Calculated properties

Crystal & Symmetry & Method & a-axis length [angstrom] & Unit-cell edge length c [angstrom] \\
\hline
trigonal Au2Cu2In3Sn & P3m1, trigonal & DFT (PBEsol) & 4.209 & 10.44 \\